Computed values

We ran HSE06 hybrid DFT on Zn$_{Al}$ (next to 2 N) in Al$_3$NP$_2$ (#44) (1 in 27) and found that its calculated largest eigenvalue gap in the neighborhood of the Fermi level is 0.966 eV and its calculated HOMO-LUMO gap is 0.000 eV. When Se substituting for S in AgHS (Aem2) (1 in 8) is calculated with HSE06+D3(BJ), the calculated largest eigenvalue gap in the neighborhood of the Fermi level is 2.789 eV and the calculated HOMO-LUMO gap is 2.789 eV. We ran HSEsol+SOC on Bi substituting for As in CdSiPAs (I212121) (6.25% Bi) and found that its calculated largest eigenvalue gap in the neighborhood of the Fermi level is 1.572 eV and its calculated HOMO-LUMO gap is 1.572 eV. When GeSi$_{11}$ (#157) is calculated with HSE06 hybrid DFT, the calculated largest eigenvalue gap in the neighborhood of the Fermi level is 0.961 eV and the calculated HOMO-LUMO gap is 0.961 eV. When neutral V$_{Te}$ in LaCsSTe (#160) (28-atom cell) is calculated with DSH (remark: doubtful: a hybrid seldom loses a moment, so this one has probably kept a false state from its start), the calculated largest eigenvalue gap in the neighborhood of the Fermi level is 2.573 eV, the total magnetic moment per cell is 0.000 μB and the largest local spin magnetic moment μ$_{spin}$ is 0.001 μB. We ran HSE12s on N$_{P}$ in a sheet of CrPO$_5$ (1 in 4) and found that its calculated largest eigenvalue gap in the neighborhood of the Fermi level is 3.696 eV, its calculated HOMO-LUMO gap is 3.696 eV, its total magnetic moment per cell is 4 μB and its largest local spin magnetic moment μ$_{spin}$ is 1.075 μB. We ran revTPSS on a neutral O vacancy (2-fold site) in MgC2O4 (P21/c) (28-atom cell) (remark: doubtful) and found that its calculated largest eigenvalue gap in the neighborhood of the Fermi level is 2.187 eV. We ran r2SCAN meta-GGA on Br$_{O}$ (next to 4 La) in Sn$_2$La$_2$O$_7$ (#227) (1 in 28) and found that its calculated largest eigenvalue gap in the neighborhood of the Fermi level is 3.005 eV and its calculated HOMO-LUMO gap is 0.000 eV. Experiment gives undoped Sn2La2O7 (pyrochlore, Fd-3m) a band gap of 4.5 eV. We ran r²SCAN+rVV10 on Sb$_{Te}$ (site 1 of 3) in SnPb$_3$SeTe$_3$ (#160) (1 in 12) (remark: doubtful: the cells may differ in a second way, such as a distortion that only some of them made, so their differences needn't come from the stated change) and found that its calculated largest eigenvalue gap in the neighborhood of the Fermi level is 0.450 eV. When Hg$_{Al}$ (site 1 of 2) in Al$_3$Sc$_5$N$_8$ (#10) (1 in 6) is calculated with HSE06 hybrid DFT, the calculated largest eigenvalue gap in the neighborhood of the Fermi level is 0.547 eV and the calculated HOMO-LUMO gap is 0.000 eV. We ran HSE06 hybrid DFT on In$_{Ga}$ (3-fold site) in Ga$_3$Fe (#136) (1 in 24) and found that its calculated largest eigenvalue gap in the neighborhood of the Fermi level is 0.888 eV and its calculated HOMO-LUMO gap is 0.888 eV. We ran MS-PBEl on GaIn$_7$P$_7$As (#6) and found that its calculated largest eigenvalue gap in the neighborhood of the Fermi level is 0.800 eV and its calculated HOMO-LUMO gap is 0.800 eV. When neutral V$_{F}$ (site 1 of 4) in InNH$_5$OF$_4$ (#2) (24-atom cell) is calculated with DFT (PBEsol), the calculated largest eigenvalue gap in the neighborhood of the Fermi level is 2.825 eV and the calculated HOMO-LUMO gap is 0.000 eV. When a neutral Si vacancy (site 1 of 3) in TiSi3O8 (Pmmm) (36-atom cell) is calculated with LDA+U (remark: doubtful: the moment doesn't fit the electron count, so bands are partly filled on this k-mesh), the calculated largest eigenvalue gap in the neighborhood of the Fermi level is 1.873 eV and the calculated HOMO-LUMO gap is 0.000 eV. When Ag$_{Au}$ in AuCsTe$_2$Se (#15) (1 in 6) is calculated with DFT (PBEsol), the calculated largest eigenvalue gap in the neighborhood of the Fermi level is 0.279 eV and the calculated HOMO-LUMO gap is 0.279 eV. We ran HSE06 hybrid DFT on Hg substituting for In (site 3 of 4) in In4Ga2AlP7 (R3m) (1 in 12) (remark: doubtful) and found that its calculated largest eigenvalue gap in the neighborhood of the Fermi level is 1.226 eV.